compound & space group & functional & bulk modulus B$_{0}$ [GPa] \\
\hline
KLu$_{2}$Sc$_{3}$Ir$_{4}$Au$_{2}$ & P4/mmm, No. 123 & DFT (PBEsol) & 105 \\
BeIn$_{2}$SiO$_{6}$ & C2, No. 5 & r2SCAN meta-GGA & 167 \\